Calculated properties

We ran RPBE//rev-vdW-DF2 on SiF2I adsorbed on Si-terminated ZrSi2(021) (axes c < a < b) (remark: the same calculation in rev-vdW-DF2 missed its lab check) and found that its formation energy relative to HF(g), SiH₄(g), HI(g) and H₂(g) is -3.16 eV.